[PBE] HfSnO4 (Cmmm), N substituting for O (next to 1 Hf and 2 Sn), 1 in 16: net spin moment of the cell = 1 μB, largest spin moment on one atom = 0.967 μB
[PBE] Si₂CGe (P3m1), (112̄0) slab, film thickness 7.1 Å: mean distance to the nearest neighbour = 1.999 Å, distance between the film's outermost nuclei = 6.549 Å, shortest distance between two atoms = 1.800 Å
[HSE06] AlGaSc₂O₆ (R3) (remark: doubtful: it includes the strain energy of another functional's geometry): energy of mixing from Sc3AlO6 and Ga3AlO6 in the R3 structure = 6.359 meV/atom
[PBEsol] delta′-NbN (P63/mmc): density of states within about 0.2 eV of the Fermi level = 0.201 states/eV per atom, mean Fermi velocity = 4.716 10⁵ m/s
[mBJ] Ni₃TeO₆ (R3), Fe_Ni (site 3 of 3), 1-in-12 replacement: net spin moment of the cell = 10.07 μB, largest spin moment on one atom = 3.850 μB
[AM05] ZrHf (P6̄m2), (112̄0) slab, film thickness 7.9 Å: surface energy = 2.06 J/m2
[r²SCAN+rVV10] Mg₄TeSSe₂ (I4̄2m): formation energy = -1.39 eV/atom
[LDA] MnSe (P3̄m1), V_Mn (q = 0), supercell size: 36 atoms (remark: doubtful: the moment doesn't fit the electron count, so bands are partly filled on this k-mesh): net spin moment of the cell = 4.507 μB, largest spin moment on one atom = 4.214 μB